Computed values

formula & symmetry & system & method & calculated VBM–CBM gap [eV] \\
\hline
BaCu2Ga & R-3m, #166 & - & HSE06 & 0.00 \\
WSe3O12 & C2 & +2% uniaxial strain along [001], other dimensions held & HSE06 & 1.48 \\